crystal  space group  method  result  experiment
HfTaSi  P-62m  r2SCAN  density 12.26 g/cm³; energy above competing phases 100 meV/atom; cohesive energy 6.97 eV/atom; states at Fermi level 0.89 per eV per atom  -
lithium indium aluminum sulfide (Li₅In₂Al₃S₁₀)  C222, #21  r2SCAN+rVV10  net magnetic moment 0.0 μB/atom  -
potassium silver indium fluoride (K₂AgInF₆)  Fm-3m, #225  r2SCAN  density 3.98 g/cm³; cohesive energy 3.80 eV/atom  -
bismuth oxide (Bi₂O₃)  Cmc2₁, #36  PBE  density 9.09 g/cm³; energy above competing phases 98 meV/atom; cohesive energy 3.98 eV/atom  Bi2O3 (P21/c): cohesive energy 3.61 eV per atom (heats of formation); Bi2O3 (α (bismite), P21/c): density 9.371 g/cm³ (298 K, X-ray density)